First-principles data

Crystal & Symmetry & System & Method & Remark & Result \\
\hline
cubic Mg$_2$Ta$_2$O$_7$ & Fd-3m, #227 & - & HISS+SOC & - & calculated lowest direct band-gap energy E$_{dir}$ 5.277 eV \\
LaRu2GeP & I4mm & on the lattice of SrRu2GeP & SCAN & - & mean density of states in a window of roughly ±0.2 eV centred on E$_F$ 0.432 states/eV per atom \\
tetragonal YAu$_4$CuGa$_2$ & P4/mmm, #123 & - & PET-OMAD-S (machine-learned potential) & - & V/N 17.3 Å³/atom \\
rhombohedral VMo$_2$N$_3$ & R32, #155 & - & PET-MAD-S 1.6 (machine-learned potential) & without LO-TO splitting & maximum zone-center phonon frequency (no LO-TO splitting) 551 cm^-1 \\
NaAg3ZrSe4 & P-43m & - & MACE-MPA-0+D3(BJ) (machine-learned potential) & - & K$_0$ 38 GPa \\
orthorhombic ordered CsLi$_2$P$_{0.5}$Sb$_{0.5}$ & Pmm2, #25 & - & r²SCAN+D4 & - & hole eff. mass (directional harmonic avg.) 0.429 m_0 \\
zircon-type GdVO$_4$ & - & - & HSE06 & - & magnetic moment per atom 1.17 μB per atom \\
Ge5S4Se & I4/mmm & - & PET-OMAD-S (machine-learned potential) & - & E$_f$ -0.26 eV/atom \\